According to DFT (r2SCAN), oxygen interstitial (O_i) in low-density amorphous InGaZnO4, density 4.75 g/cc (charge -1, with O bonded to Ga at 1.91 Å, In at 2.27 Å) (remark: a learned potential made the glass) has a net charge on that O (Bader partitioning) of -0.77 e.